Simulation summary

Si0.5Ge0.5(100)-(2×1), with one H on each dimer atom versus amorphous HfO2 with 6.7 OH per nm², initial uptake of tetrakis(dimethylamido)hafnium after the inhibitor butanethiol (100 Pa; a layer with a one-molecule gap in each cell wherever it stays), precursor at 10 Pa / transition-state theory on HSE06-D3(BJ)//r2SCAN+rVV10 (no better than guessing on published processes) (remark: r2SCAN+rVV10 missed its lab check on sticking probabilities; first steps on ideal surfaces, not a film's selectivity; one patch of a glass that a learned potential made; this approach missed its lab check on selectivity; uptake on H-terminated SiGe may be too low; uptake on HfO2 is rough) / log10 of the uptake rate on H-terminated SiGe over that on HfO2 (150 °C): -1.6 / log10 of the uptake rate on H-terminated SiGe over that on HfO2 (250 °C): -2.3